DFT results

Compound & Space group & Case & Functional & Remark & Result \\
\hline
Ta$_2$TiWCo$_8$ & P$\bar{4}$m2, #115 & at 8 GPa & LAK & doubtful & net magnetic moment μ 1.08 μB/atom \\
Mg3NbAu4 & P4/mmm & +2% biaxial strain in the (001) plane, other dimensions held & PBEsol & - & density of states within about 0.2 eV of the Fermi energy 0.433 states/eV per atom; strain energy E$_s$ 9.662 meV/atom; average in-plane stress (tensile positive) 4.226 GPa \\
Zn$_3$Bi$_2$ & P$\bar{3}$m1, #164 & - & HSE06 & doubtful: it includes the strain energy of another functional's geometry & enthalpy of formation 0.13 eV/atom \\
Fe$_5$Ga$_2$Ge & I4/mmm, #139 & - & MACE-MPA-0 (machine-learned potential) & - & min. optical phonon freq. at Γ (imag. as negative) 93.56 cm-1 \\